mitscherlichite (K2CuCl4·2H2O), (110) facet, top layer half a plane of K, then Cl | r²SCAN | surface energy γ: 0.2 J/m2
LiMnFeF6 (space group No. 150), (10-10) facet, top layer half a plane of F, then half a plane of F and F | r²SCAN+U | surface energy γ: 0.7 J/m2
NbRu (space group P4/mmm), (001) surface, ending in half a plane of Ru over Nb | r²SCAN | surface energy γ: 2.4 J/m2
YB2C2 (space group No. 127), (001) facet, top layer half a plane of Y, then B2C2 | r²SCAN | surface energy γ: 1.8 J/m2